r²SCAN+rVV10 predicts that HfCl4 adsorbed on a full inhibitor layer of butanethiol (bound by BuSH → C4H9S* + ½ H2; 5.9 per nm²) on bare Mo(110) slab (1.54 nm² of surface per supercell) has a shortest distance from the molecule's Hf to an inhibitor's H of 2.86 Å, a height of the precursor's Hf above the undisturbed layer's top heavy atom of 3.4 Å and a net Bader charge of the adsorbed molecule of -0.07 e.
r²SCAN+rVV10 gives HfCl4 adsorbed on a full inhibitor layer of ethanol (bound by EtOH → C2H5O* + ½ H2; 6.7 per nm²) on bare W(110) slab (1.48 nm² of surface per supercell) a shortest distance from the molecule's Hf to an inhibitor's H of 3.23 Å, a height of the precursor's Hf above the undisturbed layer's top heavy atom of 2.7 Å and a net Bader charge of the adsorbed molecule of -0.06 e.
r²SCAN+rVV10 gives HfCl4 adsorbed on a full inhibitor layer of butylphosphonic acid (bound by BuPO3H2 → PC4H10O3* + ½ H2; 5.4 per nm²), less one molecule per cell, on bare Cu(111) slab (1.48 nm² of surface per supercell) (remark: the adsorbed precursor has a lower state, perhaps behind a barrier; the reference layer relaxed to a lower form) a shortest distance from the molecule's Hf to an inhibitor's H of 3.20 Å, a height of the precursor's Hf above the undisturbed layer's top heavy atom of 2.9 Å and a net Bader charge of the adsorbed molecule of 0.01 e.
r²SCAN+rVV10 gives tetrakis(dimethylamido)hafnium adsorbed on a full inhibitor layer of trimethoxy(propyl)silane (bound by Si(nPr)(OMe)3 + H* → SiC5H13O2* + CH4O; 2.5 per nm²) on amorphous HfO2 with 6.7 OH per nm² (1.19 nm² cell) (remark: one patch of a glass that a learned potential made) a shortest distance from the molecule's Hf to an inhibitor's H of 3.48 Å, a height of the precursor's Hf above the undisturbed layer's top heavy atom of 2.2 Å and a net Bader charge of the adsorbed molecule of 0.01 e.